Calculated properties

[optB88-vdW] Ga2NP in R3m, rhombohedral: density of states within about 0.2 eV of the Fermi energy = 0.081 states/eV per atom
[LDA (VWN)] Cu3Au-type Pt3Zn: density of states within about 0.2 eV of the Fermi energy = 0.901 states/eV per atom
[DFT (r2SCAN)] 6R-TaS2, nanosheet, 3-layer slab: density of states within about 0.2 eV of the Fermi energy = 0.515 states/eV per atom
[DFT (PBE)] Li4Mg in C2/m, monoclinic, (100) slab, 6.8 Å thick film: density of states within about 0.2 eV of the Fermi energy = 0.566 states/eV per atom
[rev-vdW-DF2] tetragonal FeTe, nanosheet, 2-layer slab: density of states within about 0.2 eV of the Fermi energy = 0.644 states/eV per atom, degree of spin polarisation around E_F = 7.47 %, max. atomic spin moment m_s = 1.968 μ_B
[DFT-LDA] PtCdPb, thin film exposing the (110) face, film thickness ~9 Å: density of states within about 0.2 eV of the Fermi energy = 0.470 states/eV per atom
[DFT (PBE)] NbNiAl2 in I-4m2: density of states within about 0.2 eV of the Fermi energy = 0.869 states/eV per atom, average electron speed at the Fermi level = 2.859 10⁵ m/s, isotropic shear modulus μ (Hill approximation) = 47.06 GPa, modulus of elasticity (Hill average) = 127.0 GPa, elastic stiffness c11 = 181.2 GPa, elastic stiffness c12 = 147.1 GPa
[DFT (PBEsol)] VFe, (110) film, about 10 Å thick, with Ti for the outermost V: density of states within about 0.2 eV of the Fermi energy = 0.950 states/eV per atom, degree of spin polarisation around E_F = 19.55 %, max. atomic spin moment m_s = 0.525 μ_B
[DFT (PBEsol)] IrNiGe2 in P2_1/m, monoclinic, (010) slab, 5.4 Å thick film: density of states within about 0.2 eV of the Fermi energy = 0.488 states/eV per atom
[DFT (PBE)] TaW2Mo2 in I4/mmm, tetragonal: density of states within about 0.2 eV of the Fermi energy = 0.375 states/eV per atom
[PBEsol+D3] B2 MgAg, (110) slab, 9.3 Å thick film: density of states within about 0.2 eV of the Fermi energy = 0.319 states/eV per atom
[PBEsol+D3] In2AsBi in P4mm, tetragonal, nanosheet, 2-layer slab: density of states within about 0.2 eV of the Fermi energy = 0.200 states/eV per atom
[DFT (PBEsol)] Li2AuSn in F-43m, cubic, (110) slab, 6.8 Å thick film: density of states within about 0.2 eV of the Fermi energy = 0.433 states/eV per atom
[DFT-LDA] 1T-TiSe2: density of states within about 0.2 eV of the Fermi energy = 0.311 states/eV per atom, average electron speed at the Fermi level = 4.427 10⁵ m/s
[PBE+SOC] Rh, thin film exposing the (001) face, about 12 Å thick, with platinum in place of the outermost rhodium: density of states within about 0.2 eV of the Fermi energy = 1.591 states/eV per atom
[DFT-LDA] MgTaN2 in P4/mmm, tetragonal, (110) slab, 10.9 Å thick film: density of states within about 0.2 eV of the Fermi energy = 0.176 states/eV per atom
[WC] fluorite-type NiSi2: density of states within about 0.2 eV of the Fermi energy = 0.297 states/eV per atom, average electron speed at the Fermi level = 6.627 10⁵ m/s
[DFT-LDA] orthorhombic PtSi in Pnma, (001) surface, 5.9 Å film: density of states within about 0.2 eV of the Fermi energy = 0.534 states/eV per atom
[PBE+rVV10L] SnSi, thin film exposing the (100) face, about 11 Å thick, with aluminum in place of the outermost silicon (remark: doubtful): density of states within about 0.2 eV of the Fermi energy = 0.485 states/eV per atom
[DFT (PBEsol)] MnPd2Li in Fm-3m: density of states within about 0.2 eV of the Fermi energy = 0.290 states/eV per atom, average electron speed at the Fermi level = 6.465 10⁵ m/s, degree of spin polarisation around E_F = -4.94 %, max. atomic spin moment m_s = 3.767 μ_B
[DFT (PBEsol)] TaNbRu2 in P4/mmm, tetragonal, (110) slab, 4.3 Å thick film: density of states within about 0.2 eV of the Fermi energy = 1.029 states/eV per atom
[DFT (PBE)] Co2HfSi2 in I4/mmm, tetragonal, (100) slab, 9.3 Å thick film: density of states within about 0.2 eV of the Fermi energy = 0.897 states/eV per atom
[DFT-LDA] S in Cmmm, orthorhombic, (001) slab, 15.5 Å thick film: density of states within about 0.2 eV of the Fermi energy = 0.416 states/eV per atom
[DFT-LDA] SrCu2O3 in Cmmm, orthorhombic: density of states within about 0.2 eV of the Fermi energy = 0.297 states/eV per atom